formula	space group	case	theory	remark	result
diffusion of the pair of substitutional Cu and a vacancy on Al sites along the Σ3 (112)[1-10] symmetric tilt grain boundary in L12 Al3Sc	-	-	RPBE	not checked against measurements	migration barrier along [1-10] 0.91 eV; migration barrier along [11-1] 1.09 eV; minimum migration barrier over directions, relative to the bulk value -0.09 eV; migration barrier in the easiest direction minus the bulk's, plus the segregation energy -0.32 eV
non-crystalline In-Zn oxide of metal composition In:Zn = 1:3	-	Zn atom (bonded to 4 O at 1.94 to 2.10 Å) (the lower in coupling of 2 such), defect-free, melt-quenched sample 5	DFT (r2SCAN)	such values missed their lab check; a learned potential made the glass; the sign means little, as η is near 1	⁶⁷Zn C_Q -20.4 MHz; quadrupolar asymmetry 0.99
second TS in the oxidation of the Si-Ge linkage of the Si(GeH3)(OH)2-GeH3 SiGe cluster by anionic HO2⁻ in aqueous solution	-	6 further explicit waters, etchant at 1 mol/L, multistep oxidation; at this point: Ge-O forms, Si-Ge breaks, O-O breaks and H transfer	B3LYP-D4/C-PCM	-	Si–Ge distance to the leaving group 2.550 Å; abs(ν_imag) 447 cm⁻¹
TiSi2	Cmcm	B migration by the interstitial mechanism, on the way B takes a site of Si and pushes that atom out	RPBE on rescaled r²SCAN geometries	not checked against measurements; one hop wasn't confirmed by a DFT saddle, so a barrier may be higher; reaching this path from the most stable site may cost more	migration barrier for 3D diffusion without ZPE correction 1.56 eV; migration energy E_m for three-dimensional diffusion including r2SCAN ZPE 1.51 eV
AuAl2	Fm-3m	Ta on Al's site	DFT (r2SCAN)	not checked against measurements	defect formation energy of dissolved Ta, chemical potentials fixed by bulk Ta and bulk Al 1.91 eV
α-quartz O2Si	No. 154	complex formed by a substitutional N impurity at the O site and Na at an interstitial site, charge +1, spin 1/2, about C1 symmetry, nucleus: O with 2 Si at 1.60 to 1.62 Å, 2.68 Å from the atom with the most spin	DD-PBE0 on HSE06 geometries	-	¹⁷O hyperfine coupling (A_xx + A_yy + A_zz)/3 -3.79 MHz; uniaxial hyperfine constant b of the oxygen-17 nucleus (A∥ = a + 2b) -6.01 MHz; e²qQ/h for ¹⁷O -5.21 MHz; Voronoi spin population of the atom 0.030 electrons
non-crystalline Ga-Zn oxide of metal composition Ga:Zn = 5:1	-	O atom (of a hydroxyl; neighbours Ga at 2.06 Å (which has 6 O), Zn at 2.07 Å (4 O), Ga at 2.25 Å (5 O); H at 0.971 Å; 0.97 Å from the defect) at interstitial H (charge +1; as a hydroxyl; nearest metals Ga at 2.3 Å, Zn at 2.3 Å, Ga at 2.6 Å, Ga at 2.7 Å and Ga at 2.8 Å), spectrum broadened by 1 eV, photon energies calibrated using the experimental ZnO peak	r²SCAN with half a core hole	such values missed their lab check; a learned potential made the glass; includes a lasting rearrangement of the glass	X-ray absorption onset E_onset at the O K edge (0.25 Mb criterion) 534.11 eV; O K-edge XAS centroid (528–548 eV) 540.16 eV; O K-edge XAS peak position (1st of 3 peaks) 536.0 eV; absorption peak position E_peak at the O K edge (peak 2 of 3) 540.6 eV; O K-edge absorption peak energy (3rd of 3 peaks) 542.7 eV
amorphous In-Ga-Zn oxide (In:Ga:Zn = 3:1:2)	-	Ga atom (with a share of the trapped electrons; neighbours O at 1.92, 1.94 and 2.05 Å; nearest metal In at 2.87 Å; 2.45 Å from the defect) at interstitial H (charge -1; as a hydroxyl; nearest metals Ga at 2.4 Å, Ga at 2.5 Å, In at 2.6 Å, In at 2.7 Å and Zn at 3.2 Å)	r²SCAN ΔSCF	not checked against measurements; a learned potential made the glass; it may ionize in a larger cell; metals trap two of the electrons, and in HSE06 such forms are almost never as stable as charge +1; without the cell's charged background, about 0.2 eV higher per unit of positive charge	Ga 2p binding energy relative to the average for gallium in the defect-free film -0.55 eV
a single W adatom on Ta(100)	-	-	transition-state theory on RPBE with r²SCAN+rVV10's prefactor	the same calculation in r2SCAN+rVV10 missed its lab check on barriers; the prefactor is assumed, and may be tenfold off	surface exchange rate per path for the adatom at 25 °C 1.5e-22 s⁻¹; surface exchange rate per path for the adatom at 100 °C 1.1e-15 s⁻¹; surface exchange rate per path for the adatom at 250 °C 8.3e-08 s⁻¹; surface exchange rate per path for the adatom at 400 °C 0.0019 s⁻¹
4H-SiC	P63mc	Sc on Si's site next to a vacancy of C, on the hexagonal site of C and the quasi-cubic site of Si, net spin 0 μB at charge +1 and 1 μB at charge 0	DD-r²SCAN	from an extrapolated curve; such barriers missed their lab check, and real ones can be far lower	classical barrier for electron capture at charge state +1 (configuration-coordinate diagram) 1.10 eV
rhombohedral AlLaO3	-	substitutional Mo impurity at the Al site, best-case growth conditions for incorporation, μ_Mo = 0 eV and μ_Al = -3.65 eV with the elemental standard states as zero	r²SCAN with HSE06 band edges	not checked against measurements	formation energy (charge +3, Fermi level at VBM) -7.21 eV; formation energy (charge +2, Fermi level at VBM) -4.86 eV; formation energy (charge +1, Fermi level at VBM) -2.01 eV; formation energy (charge 0, Fermi level at VBM) 1.38 eV; formation energy (charge -1, Fermi level at VBM) 6.56 eV; defect formation energy at mid-gap 0.46 eV
MgZn3Se4	P-43m	Zr on Mg's site, an ordered alloy	hybrid DFT (HSE06)	less sure for a partly filled d or f shell; the host's gap may be too narrow	(+/2+) charge transition level above the VBM 1.48 eV; (+/2+) charge transition level below the CBM 1.16 eV; (0/+) charge transition level above the VBM 2.42 eV; (0/+) charge transition level below the CBM 0.22 eV